DFT results

rhombohedral La2Rh7 (No. 166) (r2SCAN-optimized geometry) was studied in HSE06 + Boltzmann transport with a constant relaxation time (remark: the same calculation in r2SCAN missed its lab check on Hall coefficients for a constant mean free path; so anisotropic that a polycrystal's value can lie far from the mean), where its ordinary Hall coefficient R0 at 295 K in a weak field parallel to a (negative for electron-like carriers) equals -0.714 ×10⁻¹⁰ m³/C, its RH (ordinary, B → 0, B ∥ c, T = 295 K, negative if electron-like) equals 1.45 ×10⁻¹⁰ m³/C and its direction-averaged ordinary low-field Hall coefficient RH at 295 K (negative for electrons) equals 0.008 ×10⁻¹⁰ m³/C.
orthorhombic Ba3Al2Sn2 (No. 71) (r²SCAN geometry, a < b < c setting) was studied in r2SCAN + SOC + Boltzmann transport with a constant mean free path (remark: the same calculation in r2SCAN missed its lab check; the mean Hall coefficient's sign depends on the scattering that is assumed; so anisotropic that a polycrystal's value can lie far from the mean), where its ordinary Hall coefficient R0 at 295 K in a weak field parallel to a (negative for electron-like carriers) equals 11.6 ×10⁻¹⁰ m³/C, its weak-field ordinary Hall coefficient at 295 K with the magnetic field along the b axis equals -35.3 ×10⁻¹⁰ m³/C, its RH (ordinary, B → 0, B ∥ c, T = 295 K, negative if electron-like) equals -3.33 ×10⁻¹⁰ m³/C and its direction-averaged ordinary low-field Hall coefficient RH at 295 K (negative for electrons) equals -9.01 ×10⁻¹⁰ m³/C.
Ca2Au2Pb (P4/mbm) (r2SCAN structure) was studied in r2SCAN + SOC + Boltzmann transport with a constant relaxation time (remark: the same calculation in r2SCAN missed its lab check on Hall coefficients for a constant mean free path; the mean Hall coefficient's sign depends on the scattering that is assumed), where its ordinary Hall coefficient R0 at 295 K in a weak field parallel to a (negative for electron-like carriers) equals 1.17 ×10⁻¹⁰ m³/C, its RH (ordinary, B → 0, B ∥ c, T = 295 K, negative if electron-like) equals 4.99 ×10⁻¹⁰ m³/C and its direction-averaged ordinary low-field Hall coefficient RH at 295 K (negative for electrons) equals 2.44 ×10⁻¹⁰ m³/C.
tetragonal BaAu2Sn2 (No. 129) (r2SCAN-optimized geometry) was studied in r2SCAN + SOC + Boltzmann transport with a constant mean free path (remark: the same calculation in r2SCAN missed its lab check; so anisotropic that a polycrystal's value can lie far from the mean), where its ordinary Hall coefficient R0 at 295 K in a weak field parallel to a (negative for electron-like carriers) equals 4.83 ×10⁻¹⁰ m³/C, its RH (ordinary, B → 0, B ∥ c, T = 295 K, negative if electron-like) equals -2.15 ×10⁻¹⁰ m³/C and its direction-averaged ordinary low-field Hall coefficient RH at 295 K (negative for electrons) equals 2.50 ×10⁻¹⁰ m³/C.